Computed values

Calculations on interstitial N segregated to the NiAl(110)/WC-structured TaN(0001) interface with Ta termination of the TaN (one solute per 1.51 nm² of interface, lattice-matched at 13:20 surface cells with a 16.1° twist, mismatch strain of 1.5% and -0.6% taken up by TaN) with r2SCAN (remark: not checked against measurements; an idealized interface, with no sites tried inside the TaN; the host has moments that may be an artifact; the conductor would break within itself first) yield an EFS^seg, bulk NiAl interstitial site to NiAl fracture surface (negative if bound) of -1.79 eV.
With r2SCAN, we obtain for NiAl(110) / cubic 3C-SiC(111) (Si-terminated) coincidence interface containing interstitial B (one solute per 1.16 nm² of interface, lattice-matched at 10:14 surface cells with a 10.9° twist, mismatch strain of 1.4% and -0.6% taken up by SiC) (remark: not checked against measurements; an idealized interface, with no sites tried inside the SiC; a lower, rearranged form isn't counted; includes a transfer of charge that parted faces wouldn't have) a free-surface segregation energy (interstitial, bulk NiAl reference, solute on the SiC fracture face, negative = binding) of -3.58 eV.
With r2SCAN, we obtain for the interfacial carbon interstitial in coincidence-matched NiAl(110)/Ru(0001) (solute coverage 1 atom per 0.93 nm², 8:15 coincidence cell, 30° rotation, Ru strained -0.2% and -2.2%) (remark: not checked against measurements; an idealized interface, with no sites tried inside the Ru; the conductor would break within itself first) an EFS^seg, bulk NiAl interstitial site to NiAl fracture surface (negative if bound) of -2.13 eV.
With r2SCAN, we obtain for interstitial C at the coincidence interface of NiAl(110) with bcc Ta(110) (one solute atom per 0.70 nm², matched at 2:3 surface cells, rotated by 0°, Ta strained by 0.1% and 0.1%) (remark: not checked against measurements; an idealized interface, with no sites tried inside the Ta; the conductor would break within itself first) a free-surface segregation energy from an interstitial site in bulk NiAl (negative if bound) (solute on the Ta fracture surface) of -4.41 eV.
Calculations on interstitial N at the coincidence interface of NiAl(110) with O-terminated α-quartz SiO2(0001) (one solute atom per 1.74 nm², matched at 15:8 surface cells, rotated by 30°, SiO2 strained by 2.9% and 0.8%) with r2SCAN (remark: not checked against measurements; an idealized interface, with no sites tried inside the SiO2; the partner has distorted; the fracture surfaces are metastable; the conductor would break within itself first; the bare oxygen-rich face may have a lower form) yield an EFS^seg, bulk NiAl interstitial site to NiAl fracture surface (negative if bound) of -2.99 eV.